Calculated properties

compound  space group  case  method  remark  result
zinc-blende GaAs  -  H–S complex (Hᵢ–S_{As}), charge 0, atom: S with 3 Ga at 2.39 Å, part of the defect  PBEsol ΔSCF on r2SCAN geometries  such values missed their lab check, which had only other elements; one k-point can split like atoms by about 0.3 eV  ΔEB(S 2p) relative to S_As (q = +1) -0.68 eV
2H-MoS2  P63/mmc  Se on S's site next to a vacancy of S, 2H polytype, at the measured lattice, charge 0, atom: S with 3 Mo at 2.36 to 2.37 Å, 3.2 Å from the defect  PBEsol ΔSCF on r2SCAN geometries  such values missed their lab check, which had only other elements  S 2p core-electron binding energy shift (ΔCEBE) relative to the pristine lattice -0.08 eV
2H-AlN  -  S–S complex (SN–SN), charge 0, atom: S with 4 Al at 2.20 to 2.42 Å, part of the defect  PBEsol ΔSCF on r2SCAN geometries  such values missed their lab check, which had only other elements  ΔEB(S 2p) relative to S_N (q = +1) -0.75 eV
4H-SiC  -  Sc–S complex (ScSi–SC), 4H polytype, charge +1, on the C site with 4 Si at 1.89 Å and the Si site with 4 C at 1.88 to 1.89 Å, atom: S with 3 Si at 2.17 Å and 1 Sc at 2.46 Å, part of the defect  HSE06 ΔSCF on r2SCAN geometries  such values missed their lab check, which had only other elements  ΔEB(S 2p) relative to S_C (q = +2) -0.83 eV
wurtzite GaN  P63mc  Cd on Ga's site next to S on N's site, charge 0, atom: S with 3 Ga at 2.22 to 2.23 Å and 1 Cd at 2.42 Å, part of the defect  HSE06 ΔSCF on r2SCAN geometries  such values missed their lab check, which had only other elements  ΔEB(S 2p) relative to S_N (q = +1) -0.75 eV
a-SiO₂ on monolayer MoS₂  -  S atom (bonded to 1 F at 1.57 Å and 3 Mo at 2.33 to 2.34 Å; bonded to the added F; 1.8 Å into the monolayer MoS2 from the interface) at an S vacancy with added 2 F (charge +2; 1.2 Å into the monolayer MoS2 from the interface) in a stack  HSE06 ΔSCF on HSE06+D3(BJ) geometries  atoms' shifts narrowly missed their lab check; one small model of the interface  ΔBE (S 2p, same atom, with defect minus without) 4.01 eV
monoclinic Ga₂O₃  -  Zn–S complex (ZnGa–SO), charge +3, on the Ga site with 6 O at 1.94 to 2.08 Å and the O site with 4 Ga at 1.87 to 2.07 Å, atom: S with 2 O at 1.59 Å, 1 Zn at 2.31 Å and 1 Ga at 2.45 Å, part of the defect  HSE06 ΔSCF on r2SCAN geometries  such values missed their lab check, which had only other elements  ΔEB(S 2p) relative to S_O (q = 0) 5.85 eV
a-Al₂O₃ on monolayer MoS₂  -  S atom (bonded to 3 Mo at 2.36 to 2.37 Å; 3.2 Å from the defect's centre; 1.5 Å into the monolayer MoS2 from the other interface) at an S vacancy (charge -1; spin moment 1 μB; 1.6 Å into the monolayer MoS2 from the interface) in a stack  r2SCAN ΔSCF on HSE06+D3(BJ) geometries  atoms' shifts narrowly missed their lab check; one small model of the interface; the mean of any spin-split line  ΔBE (S 2p, same atom, with defect minus without) -0.55 eV
zinc-blende ZnS  #216  Sn incorporated on the Zn sublattice (SnZn), charge +2, atom: S with 1 Sn at 2.42 Å and 3 Zn at 2.44 Å, 2.4 Å from the defect  r2SCAN ΔSCF  such values missed their lab check, which had only other elements  S 2p core-electron binding energy shift (ΔCEBE) relative to the pristine lattice 1.43 eV; initial-state term of ΔEB(S 2p) (defective minus perfect crystal) 1.61 eV; final-state term of the S 2p CLS (referenced to the defect-free bulk) -0.18 eV
a-HfO₂ on monolayer WS₂  -  S atom (bonded to 3 W at 2.37 to 2.38 Å; 3.2 Å from the defect's centre; 1.4 Å into the monolayer WS2 from the other interface) at an S vacancy (charge -1; spin moment 1 μB; 1.5 Å into the monolayer WS2 from the interface) in a stack  HSE06 ΔSCF on HSE06+D3(BJ) geometries  atoms' shifts narrowly missed their lab check; one small model of the interface; the mean of any spin-split line  ΔEB(S 2p) relative to the mean defect-free monolayer WS₂ line -0.61 eV